Computed values

Calculations on B4Be2F4H3N5 (space group No. 146) with HSE06 with spin-orbit coupling where it matters, at 300 K yield a density-of-states mass of the holes in HSE06 of 3.53 mₑ.
With HSE06, we obtain for CaPbSe2 (space group No. 123) a density-of-states mass of the holes in HSE06 of 0.11 mₑ, a density-of-states mass of the electrons in HSE06 of 0.10 mₑ, a complexity factor of the holes in HSE06 of 1.6, a hole mass in HSE06, in the lightest direction of 0.07 mₑ, a hole mass in HSE06, in the heaviest direction of 0.09 mₑ and a least vertical distance from the holes' band to the next, near its edge, in HSE06 of 1.63 eV.
With HSE06, we obtain for beta-InSe a density-of-states mass of the holes in HSE06 of 0.62 mₑ, a complexity factor of the holes in HSE06 of 2.7, a hole mass in HSE06, in the lightest direction of 0.12 mₑ, a hole mass in HSE06, in the heaviest direction of 1.51 mₑ, a least vertical distance from the holes' band to the next, near its edge, in HSE06 of 1.00 eV and an assured complexity factor of the holes in HSE06 of 2.7.
With HSE06 with spin-orbit coupling where it matters, at 300 K, we obtain for rhombohedral GeSe a density-of-states mass of the holes in HSE06 of 1.39 mₑ.
Calculations on Cd3STe2 (space group No. 9) with HSE06 with spin-orbit coupling where it matters, at 300 K yield a density-of-states mass of the holes in HSE06 of 0.55 mₑ and a density-of-states mass of the electrons in HSE06 of 0.12 mₑ.
With HSE06 with spin-orbit coupling where it matters, at 300 K, we obtain for tetragonal ZrOS (space group P4/nmm) a density-of-states mass of the holes in HSE06 of 0.61 mₑ and a density-of-states mass of the electrons in HSE06 of 0.43 mₑ.
Calculations on CdI6Sn2 (space group No. 148) (carriers: holes) with HSE06 with spin-orbit coupling where it matters, at 300 K yield a density-of-states mass of the holes in HSE06 of 4.64 mₑ.
Calculations on AgGaOS (space group No. 14) with HSE06 with spin-orbit coupling where it matters, at 300 K yield a density-of-states mass of the holes in HSE06 of 5.70 mₑ.
With HSE06 with spin-orbit coupling where it matters, at 300 K, we obtain for GeS (space group No. 160) a density-of-states mass of the holes in HSE06 of 1.28 mₑ.
Calculations on As4GaGeInZn (space group No. 82) (carriers: holes) with HSE06 with spin-orbit coupling where it matters, at 300 K yield a density-of-states mass of the holes in HSE06 of 0.48 mₑ.
Calculations on Be2HgTe4Zn (space group No. 7) with HSE06 with spin-orbit coupling where it matters, at 300 K yield a density-of-states mass of the holes in HSE06 of 0.40 mₑ and a density-of-states mass of the electrons in HSE06 of 0.65 mₑ.
With HSE06 with spin-orbit coupling where it matters, at 300 K, we obtain for Ag2GeMgO4 (space group No. 82) a density-of-states mass of the holes in HSE06 of 8.55 mₑ.